Calculated properties

Rh in Fm-3m, free-standing (111) nanofilm (thickness 0.88 nm), 4 monolayers
functional: r2SCAN meta-GGA
remark: its moments are unsure
N(EF): 1.46 states/(eV atom)

Ir in Fm-3m, free-standing 1.33 nm thick (111) film, 6 atomic layers
functional: PBEsol on rescaled r2SCAN geometries
N(EF): 1.12 states/(eV atom)

TaN (tantalum nitride) in P-6m2, free-standing (0001) nanofilm (thickness 0.43 nm), 3 atomic planes thick, tantalum outermost on each side
functional: RPBE on rescaled r2SCAN geometries
remark: functionals differ widely on its moments
N(EF): 1.12 states/(eV atom)

a-Rh20Si80, melt-and-quench method
functional: r2SCAN on PBEsol geometries
remark: a learned potential made the glass
DOS at the Fermi level: 0.27 states/(eV atom)

Al3Sc intermetallic in Pm-3m, free-standing (111) nanofilm (thickness 3.07 nm), 13 atomic layers thick, top surface covered by an ordered nitrogen overlayer at 3.5 atoms nm⁻²
functional: RPBE on rescaled r2SCAN geometries
N(EF) per atom of the conductor: 0.335 states/(eV atom)

TiSi2 in Cmcm, randomly placed interstitial O atoms, 12.1 per 100 lattice sites
functional: LDA on PBEsol geometries
remark: a cell changed shape, which a film might not allow
N(EF): 0.41 states/(eV atom)

IrSi (iridium silicide) in Pnma, free-standing [010] nanowire (d = 0.58 nm), modeled as a periodic Ir3Si3 cell of 6 atoms
functional: RPBE on rescaled r2SCAN geometries
remark: its moments gain little, and may vanish with more k-points
N(EF): 0.416 states/(eV atom)

PtAl intermetallic in P213, free-standing (100) nanofilm (thickness 2.19 nm), 18 layers of atoms, each face ending in aluminum and platinum, cut 0.92 Å above the Al/Pt layer beneath
functional: PBEsol + non-self-consistent spin-orbit coupling on rescaled r2SCAN geometries
N(EF): 0.151 states/(eV atom)

MoSi2 (molybdenum silicide) in I4/mmm, free-standing (110) nanofilm (thickness 1.36 nm), 6 monolayers
functional: PBEsol + non-self-consistent spin-orbit coupling on rescaled r2SCAN geometries
N(EF): 0.319 states/(eV atom)

Ni2Si in Pnma, antisite disorder, long-range order parameter 0.74, where 1 is ordered and 0 random
functional: DFT (PBEsol)
remark: a cell changed shape, which a film might not allow
N(EF): 0.55 states/(eV atom)
total energy per atom referenced to the perfect lattice: 0.149 eV per atom

Ta in Im-3m, randomly placed interstitial O atoms, 6.0 per 100 lattice sites
functional: LDA on PBEsol geometries
N(EF): 1.0 states/(eV atom)

CoSi2 (cobalt silicide) in Fm-3m, free-standing (100) nanofilm (thickness 0.71 nm), 5-atomic-layer slab, Si termination on both surfaces, ordered H overlayer adsorbed on the upper one at a coverage of 7.1 atoms/nm²
functional: RPBE on rescaled r2SCAN geometries
N(EF) per atom of the conductor: 0.347 states/(eV atom)

WC (tungsten carbide) in P-6m2, free-standing (10-10) nanofilm (thickness 1.77 nm), thickness: 14 atomic layers, surfaces: nonequivalent, top termination: C
functional: PBEsol on rescaled r2SCAN geometries
remark: functionals differ widely on its moments
N(EF): 0.320 states/(eV atom)

Ag in Fm-3m, free-standing [100] nanowire (d = 1.55 nm), 45-atom repeat unit
functional: RPBE on rescaled r2SCAN geometries
N(EF): 0.279 states/(eV atom)

Nb in Im-3m, free-standing 1.34 nm diameter [110] nanowire, 36 atoms per repeat
functional: PBEsol on rescaled r2SCAN geometries
remark: functionals differ widely on its moments
N(EF): 1.40 states/(eV atom)

RuSi in Pm-3m, randomly placed interstitial O atoms, 6.1 per 100 lattice sites
functional: DFT (PBEsol)
N(EF): 0.22 states/(eV atom)

ZrN in Fm-3m, randomly placed C atoms on N sites, 2.9 per 100 lattice sites, or 6% of the N sites
functional: LDA on PBEsol geometries
N(EF): 0.35 states/(eV atom)

WSi2 in I4/mmm, free-standing 0.8 nm diameter [100] nanowire, 12 atoms per repeat, as W4Si8
functional: PBEsol + non-self-consistent spin-orbit coupling on rescaled r2SCAN geometries
N(EF): 0.676 states/(eV atom)

MoP (molybdenum phosphide) in P-6m2, free-standing (0001) nanofilm (thickness 1.11 nm), 7-atomic-layer slab, Mo termination on both surfaces, ordered F overlayer adsorbed on the upper one at a coverage of 5.5 atoms/nm²
functional: PBEsol on rescaled r2SCAN geometries
remark: functionals differ widely on its moments
N(EF) per atom of the conductor: 0.950 states/(eV atom)

RuAl intermetallic in Pm-3m, random distribution of interstitial nitrogen, 2.8 defects per 100 lattice sites
functional: DFT (PBEsol)
N(EF): 0.81 states/(eV atom)

CuAl2 in I4/mcm, free-standing 1.84 nm thick (110) film, 17 atomic layers, both faces Al-terminated and cut 1.35 Å above the next Al layer, with 4.9 O atoms/nm² adsorbed in an ordered layer on the top face
functional: RPBE on rescaled r2SCAN geometries
N(EF) per atom of the conductor: 0.354 states/(eV atom)

TiC (titanium carbide) in Fm-3m, H randomly substituted for C, C-site fraction 6%, overall site fraction 2.9/100
functional: DFT (PBEsol)
N(EF): 0.19 states/(eV atom)

TaAs (tantalum arsenide) in I41md, free-standing (100) nanofilm (thickness 0.52 nm), 3 monolayers
functional: PBEsol on rescaled r2SCAN geometries
N(EF): 0.634 states/(eV atom)

CoAl in Pm-3m, free-standing 2.96 nm thick (100) film, 21 atomic layers, both faces Al-terminated
functional: DFT (PBEsol)
N(EF): 0.407 states/(eV atom)

Al3Hf intermetallic in I4/mmm, anti-site disordering, D0₂₂ structure, long-range order parameter S = 0.00, with 1 for perfect order and 0 for a random alloy
functional: r2SCAN on PBEsol geometries
remark: a cell changed shape, which a film might not allow
N(EF): 0.45 states/(eV atom)
total energy per atom referenced to the perfect lattice: 0.246 eV per atom

TiN (titanium nitride) in Fm-3m, free-standing (100) nanofilm (thickness 0.42 nm), 2 monolayers
functional: RPBE on rescaled r2SCAN geometries
N(EF): 0.617 states/(eV atom)

TaC (tantalum carbide) in Fm-3m, H randomly substituted for C, C-site fraction 12%, overall site fraction 5.8/100
functional: LDA on PBEsol geometries
N(EF): 0.29 states/(eV atom)

W in Im-3m, free-standing (111) nanofilm (thickness 1.19 nm), 13 monolayers
functional: r2SCAN meta-GGA
N(EF): 0.550 states/(eV atom)

Ru in P63/mmc, free-standing 1.22 nm thick (11-20) film, 9 atomic layers
functional: PBEsol + non-self-consistent spin-orbit coupling on rescaled r2SCAN geometries
remark: functionals differ widely on its moments
N(EF): 1.14 states/(eV atom)

NiSi (nickel silicide) in Pnma, random distribution of interstitial carbon, concentration of 6.2 per 100 lattice sites, starting from the MLIP-selected site
functional: LDA on PBEsol geometries
remark: the interstitials may not be on their most stable site; many defects may have changed form on relaxing; a cell changed shape, which a film might not allow
N(EF): 0.33 states/(eV atom)

IrAl in Pm-3m, free-standing 1.06 nm thick (110) film, 5 atomic layers, with 7.9 Cl atoms/nm² adsorbed in an ordered layer on the top face
functional: PBEsol + non-self-consistent spin-orbit coupling on rescaled r2SCAN geometries
N(EF) per atom of the conductor: 0.305 states/(eV atom)

Cu in Fm-3m, free-standing 1.24 nm thick (111) film, 6 atomic layers, with 9 F atoms/nm² adsorbed in an ordered layer on the top face
functional: r2SCAN meta-GGA
N(EF) per atom of the conductor: 0.297 states/(eV atom)